First-principles data

With r2SCAN+rVV10, we obtain for the ligand transfer F* + AlCl(CH3)2 → CH3* + AlFCl(CH3), which hands CH3 to a top Al atom (originally bonded to 6 F) on sixfold-coordinated site on the α-AlF3 (01-12) surface (lateral cell area of 1.92 nm²) (remark: this method missed its lab check on barriers; a higher saddle may lie on the way; a lower path may exist; the barrier may be largely the molecule's release from another site; the saddle may be that of another motion) an activation energy Ea, referenced to the adsorbed state of 1.45 eV, a transition state energy with respect to the separated reactants of -0.78 eV, a barrier for the reverse step, starting from the adsorbed products of 1.95 eV and an overall barrier including desorption (largest rise from any state to a later one) of 2.88 eV.
With HSE06-D3//r2SCAN+rVV10, we obtain for HNEtMe adsorbed on bare α-Al2O3(0001) (coverage 0.73 per nm², intact) an E_slab+ads − E_slab − E_ads,free of -2.35 eV.
With ωB97M-V//ωB97X-D3(BJ), we obtain for gaseous YH3 (name: yttrium trihydride) an energy change of the cation on relaxation from the neutral geometry (with rearrangement) of -2.29 eV and a change in anion energy upon geometry optimization from the neutral structure of -0.19 eV.
With r2SCAN+rVV10, we obtain for tricarbonyl(trimethylenemethane)ruthenium adsorbed on a full inhibitor layer of (dimethylamino)trimethylsilane (bound by SiMe3(NMe2) + H* → SiC3H9* + C2H7N; 3.4 per nm²) on amorphous InGaZnO4 with 6.9 OH per nm² (1.16 nm² cell) (remark: one patch of a glass that a learned potential made; the slab has a lower form) a closest H···H contact between the adsorbed molecule and the inhibitor layer of 2.26 Å, a vertical position of the precursor's Ru atom relative to the topmost non-hydrogen atom of the unperturbed layer, positive above of 3.6 Å and a sum of the Bader net atomic charges over the adsorbed molecule of -0.01 e.
With r2SCAN+rVV10, we obtain for atomic O on hydroxylated m-HfO2(001) (7.6 bridging OH/nm²) (coverage of 0.95 nm⁻²) (remark: not checked against measurements) an E_slab+ads − E_slab − E_ads,free of -2.33 eV and an Ead referenced to 0.5 O2 of 0.50 eV.
With transition-state theory on HSE06-D3(BJ)//r2SCAN+rVV10, we obtain for the reaction RuCpEt(CO)2 → Ru(C5H5)Et(CO)* + CO (RuCpEt(CO)2 = dicarbonyl(cyclopentadienyl)(ethyl)ruthenium) at a full inhibitor layer of (dimethylamino)trimethylsilane (bound by SiMe3(NMe2) + H* → SiC3H9* + C2H7N; 0.7 per nm²) on methyl-terminated amorphous SiO2 with residual OH (2.8 Si-CH3 and 1.4 OH per nm²), a model of SiOCH (1.45 nm² periodic slab, gas held at 10 Pa) (remark: not checked against measurements; an unconfirmed saddle; one patch of a glass that a learned potential made; the slab may have a lower form; with estimated vibrations) a log10 of the first-order rate constant for reaction of the adsorbed species, in s⁻¹, at 250 °C of -9.7.
With r2SCAN + T-matrix and Boltzmann transport, we obtain for a S-on-N substitution in 2H-aluminum nitride (defects of charge +1 at 1×10²⁰ cm⁻³, no scattering by free electrons or holes, mean over crystal directions) (remark: this method missed its lab check on dopants that give free carriers; the defect's scattering is probably a little low) a lattice thermal conductivity κL at 200 K of 326 W/mK, a lattice thermal conductivity κL at 400 K of 143 W/mK and a lattice thermal conductivity κL at 600 K of 95.9 W/mK.
With DD-PBE0 on r2SCAN geometries, we obtain for an interstitial Ru atom in phosphosilicate glass with P/Si ratio 1/8 (total charge 0, sample mean over the set of cells) (remark: not checked against measurements; the glass is a bond-switching model) an Em (10 Å, from lowest-energy site) of 1.82 eV.
Calculations on the reaction MoO2Cl2 → MoO2Cl* + Cl* at a full inhibitor layer of 3-hexyne (bound by hexyne → C6H9* + ½ H2; 3.2 per nm²), less one molecule per cell, on bare Ru(0001) surface (lateral cell area: 1.57 nm²) with optB88-vdW//r2SCAN+rVV10 (remark: not checked against measurements; the top may be a constrained point on the way into the layer) yield an ETS relative to the separated reactants of -0.44 eV.
With B3LYP-D4/C-PCM, we obtain for IM2 (aqueous Si–O cleavage by H2PO4⁻, Si(OH)3-OSiH3 cluster model of SiO2) (3 further explicit waters, etchant at 1 mol/L, associative path; at this point: adduct) a silicon–oxygen separation along the bond to the leaving group of 1.992 Å.
Calculations on Heusler Cu2ZrAl ((111) single crystal, in-plane transport perpendicular to [10-1], fully diffuse surface scattering (p = 0)) with r2SCAN + a Boltzmann size-effect model (remark: not checked against measurements; its bulk resistivity comes from a calculation that missed its lab check) yield a ρ_film (5 nm, 295 K) of 31.5 μΩ cm, a ρ_film (10 nm, 295 K) of 23.8 μΩ cm and a ρ_film (20 nm, 295 K) of 20.0 μΩ cm.
Calculations on gaseous AlHEt (name: ethylhydridoaluminium) with ωB97M-V without VV10//ωB97X-D3(BJ) yield an electric dipole moment of 0.69 D.
With r2SCAN, we obtain for the vacancy-type Frank partial dislocation in boron arsenide (F-43m, No. 216) (1/3⟨111⟩ partial dislocation, line along ⟨110⟩, fault in the (111) plane, core configuration of lowest energy found, periodic dipoles with 14 Å between cores) (remark: not checked against measurements) a minimum bond angle at the B core of 90 °, a widest bond angle at the boron core of 144 °, a min. ΔV_Voronoi/V_bulk, B core of -9.1 % and a maximum change in atomic Voronoi volume relative to bulk at the B core of 22.2 %.
With rev-vdW-DF2, we obtain for I atom transfer from adsorbed SiBrI2 to the Si-terminated Mo3Si(110) surface, leaving SiBrI* a TS Si···I distance (bond cleavage) of 3.35 Å, an imaginary frequency of the transition state (magnitude, rigid slab) of 64 cm^-1, a Q_ads^TS (Bader, net) of -0.45 e and a ΔZPE‡ (forward) of -0.01 eV.
Calculations on a neutral F atom interacting with a neutral Kr atom in vacuum (lowest state found, referenced to the free atoms) with scalar-relativistic ωB97M-V (remark: not checked against measurements) yield an E_int at R = 0.45 Å of 913.2 eV, an E_int at R = 0.5 Å of 679.5 eV, an E_int at R = 0.6 Å of 397.7 eV, an E_int at R = 0.7 Å of 236.1 eV, an E_int at R = 0.8 Å of 138.7 eV and an E_int at R = 0.9 Å of 81.96 eV.
Calculations on the reaction 5/3 AlH3(N(CH3)3)(g) + MoCl5(g) → Mo(s) + 5/3 AlCl3(g) + 5/3 N(CH3)3(g) + 5/2 H2(g) with ωB97M-V with measured sublimation enthalpies (remark: this method missed its lab check) yield a ΔH_298K for the reaction of -6.10 eV.
Calculations on the Ga-H pair (Ga_Hf–H_i) in ordered Hf0.5Zr0.5O2 (Pc, No. 7) (defect with net charge 0 in the polar orthorhombic polymorph, (001) planes occupied alternately by hafnium and zirconium) with r2SCAN yield a Bader atomic charge at a single O site (distance to defect centre: 1.2 Å) of -1.35 e, an average Bader charge of 2 O atoms 2.1 Å from the defect center of -1.32 e, an average Bader charge of 2 O atoms 2.5 Å from the defect center of -1.33 e, a Bader atomic charge at a single O site (distance to defect centre: 2.6 Å) of -1.32 e, an average Bader charge of 3 O atoms 3.0 Å from the defect center of -1.33 e and a Bader atomic charge at a single Hf site (distance to defect centre: 3.2 Å) of 2.65 e.
Calculations on an isolated pair of neutral He and La atoms (lowest electronic state found, head-on collision, by centre-of-mass energy) with scalar-relativistic r2SCAN (remark: not checked against measurements) yield a r_min at 300 eV of 0.4856 Å, a r_min at 1000 eV of 0.295 Å and a r_min at 3000 eV of 0.1726 Å.
Calculations on a Si vacancy with added H near the interface of SiO2 on the polar faces of 4H-SiC (Si-face (0001) 4H-SiC under study at interface 1 with SiO2, defect depth 3.2 Å in the 4H-SiC) with HSE06 (remark: one site in one model; not checked against measurements) yield a binding energy (positive if bound) relative to interstitial H 7.0 Å into the 4H-SiC (Fermi level at the CBM of 4H-SiC) of 3.18 eV.
Calculations on the H-H pair (H_i–H_i) in cubic boron nitride (most stable geometry for each charge state) with r2SCAN (remark: not checked against measurements) yield a relaxation volume ΔV_rel of the 0 charge state of 7.6 Å^3, a formation energy sensitivity to equibiaxial tensile strain in the (001) plane for the defect with charge 0, ∂E_form/∂ε of -293 meV/%, a rate of change of the formation energy with uniaxial-stress tensile strain along [110], q = 0, lowest value over orientations of -207 meV/% and a highest slope of formation energy vs. tensile strain among defect orientations, uniaxial stress along [110], charge 0 of -88 meV/%.
Calculations on a-In–Ga–Zn–O with cation ratio In:Ga:Zn = 1:1:4 (defect-free, melt-quenched sample 1) with LAK ΔSCF on r2SCAN geometries (remark: such values missed their lab check; a learned potential made the glass) yield an offset of the average oxygen 1s minus indium 3d binding-energy difference from the crystalline In2O3 value of 0.13 eV, a Δ(ΔBE) vs. crystalline β-Ga2O3 (mean O 1s BE minus mean Ga 2p BE) of -0.16 eV and an offset of the average oxygen 1s minus zinc 2p binding-energy difference from the crystalline ZnO value of -0.39 eV.
With LAK on r2SCAN geometries, we obtain for a Zn atom (bonded to 4 O; 3.53 Å from the defect) at interstitial H (charge -1; as a hydroxyl; nearest metals Zn at 2.3 Å, Zn at 2.4 Å, Ga at 2.5 Å, Zn at 2.5 Å and Zn at 2.6 Å) in amorphous Ga-Zn oxide (Ga:Zn = 1:5) (remark: such values missed their lab check; a learned potential made the glass; it may ionize in a larger cell; metals trap two of the electrons, and in HSE06 such forms are almost never as stable as charge +1; includes a lasting rearrangement of the glass) a C_Q(⁶⁷Zn) of -16.1 MHz.
With ωB97M-V//r2SCAN+rVV10, we obtain for the reaction NH2* + pyrrole → NC4H4* + NH3 on a-Si3N4 with 4.3 NH2/nm² and 4.3 NH/nm² (lateral cell area: 1.16 nm²) (remark: not checked against measurements; its edge-sharing tetrahedra may be unusually reactive; one patch of a glass that a learned potential made; the slab has a lower form) a ΔE, separated reactants → adsorbed products of -0.60 eV, a reaction energy from the separated reactants to the separated products of -0.40 eV and an energy required to desorb the gaseous product of 0.21 eV.
With ωB97X-D3(BJ), we obtain for gaseous IrCp(CO)(SMe2)⁺ (doublet, cation of: carbonyl(cyclopentadienyl)(dimethyl sulfide)iridium) a Hirshfeld charge of the iridium atom of 0.14 e, a Hirshfeld fragment charge of Cp of 0.34 e, a carbonyl ligand Hirshfeld charge q(CO) of 0.08 e, a Hirshfeld charge on the dimethyl sulfide ligand of 0.44 e, a Hirshfeld spin population on the Ir atom of 0.55 and a Hirshfeld α − β electron population of the cyclopentadienyl ligand of 0.27.
With PBE0-D3(BJ)//ωB97X-D3(BJ), we obtain for gaseous PtO(OH)2 (name: dihydroxooxoplatinum) (remark: not checked against measurements) a vertical ionization potential of 9.41 eV, an adiabatic ionization energy of 9.24 eV, an EA_v of 1.43 eV, an AEA of 2.65 eV and a first VDE of the corresponding monoanion of 3.41 eV.
With r2SCAN+rVV10, we obtain for a parallel-plate capacitor of wurtzite-type AlN(0001) with both Al(110) plates grounded (monodomain ferroelectric 8 cation layers thick, fcc Al constrained to its in-plane lattice, abrupt interfaces) (remark: the same calculation in HSE06 missed its lab check) an electron barrier height for polarization directed away from the interface of 2.43 eV, an electron Schottky barrier height with polarization pointing toward the interface of 2.47 eV, a p-type Schottky barrier with polarisation pointing away from the interface of 2.49 eV and a depth of the valence-band maximum below the electrode Fermi level (P toward the interface) of 2.45 eV.
Calculations on an isolated pair of neutral Ar and Rb atoms (lowest electronic state found, the interaction energy over the bare nuclei's repulsion) with scalar-relativistic r2SCAN (remark: not checked against measurements) yield a ratio of the interatomic potential to the unscreened nuclear Coulomb repulsion at 1.8 Å of 0.00200, a ratio of the interatomic potential to the unscreened nuclear Coulomb repulsion at 2 Å of 0.00116, a ratio of the interatomic potential to the unscreened nuclear Coulomb repulsion at 2.2 Å of 0.000652, a ratio of the interatomic potential to the unscreened nuclear Coulomb repulsion at 2.4 Å of 0.000358, a ratio of the interatomic potential to the unscreened nuclear Coulomb repulsion at 2.6 Å of 0.000194 and a ratio of the interatomic potential to the unscreened nuclear Coulomb repulsion at 2.8 Å of 0.000105.
With HSE06-D3(BJ)//r2SCAN+rVV10, we obtain for the reaction GeH3* → GeH2* + H* (decomposition of an adsorbed fragment; the group's H moves to a surface Si atom that is three or more bonds from its site, and its Ge atom bonds to a surface P atom that is two bonds from its site) at the two atoms of one dimer (Si-GeH3 and Si-H) on otherwise clean silicon(001)-2×1 with one phosphorus atom in the nearest like top site not bonded to the site (2.36 nm² slab cell) (remark: not checked against measurements; a bare dimer is flat rather than buckled in some state; its electronic state is in doubt) a reaction energy, E(products) − E(reactants) of -0.21 eV and a best-site reaction energy to the product, among the sites sampled of -0.97 eV.
Calculations on the reaction Zn(acac)* → Zn* + acac* on Ni(111) (acac: acetylacetonate) with rev-vdW-DF2 (remark: this method missed its lab check) yield a transition-state energy relative to the adsorbed reactant of 0.42 eV.
With r2SCAN+rVV10, we obtain for polar o-ZrO2 co-doped on the cation sublattice with Sc (9.38%) and V (9.38%) (zero pressure, one Zr26Sc3V3O64 SQS) a mean qB(Sc) of 2.13 e, a mean qB(Zr) of 2.69 e, a mean qB(V) of 2.35 e and a mean qB(O) of -1.30 e.
With r2SCAN+rVV10, we obtain for a slab model of the orthorhombic Pca21 ZrO2 (011) surface (free-standing, 8 cation layers) (top and bottom surfaces each with 1 adsorbed H2O per 38 Å² cell, polar direction c) (remark: not checked against measurements; it may have no barrier to the lower form; only metastable) an average bond distance in metal layer 1 counting from the positively polarised surface of 2.100 Å, an average bond distance in metal layer 2 counting from the positively polarised surface of 2.157 Å, an average bond distance in metal layer 3 counting from the positively polarised surface of 2.125 Å, an average bond distance in metal layer 4 counting from the positively polarised surface of 2.133 Å, an average bond distance in metal layer 5 counting from the positively polarised surface of 2.127 Å and an average bond distance in metal layer 6 counting from the positively polarised surface of 2.135 Å.
Calculations on a single Ru adatom on Cu(110) under 1.5% of biaxial tension with r2SCAN+rVV10 (remark: this method missed its lab check on metal adatoms; the adatom is metastable, as it's lower once it enters or rearranges the surface) yield an atomic adsorption energy with respect to the isolated atom (negative means binding) of -4.442 eV.